{"compound": "monoclinic NaSrSnNbO6", "space_group": "P21, monoclinic", "method": "r²SCAN+rVV10", "mean atomic volume [Å³ per atom]": 12.5}
{"compound": "triclinic Sr7GaTi6Ir2O24", "space_group": "P1, triclinic", "method": "r2SCAN", "bulk modulus [GPa]": 166}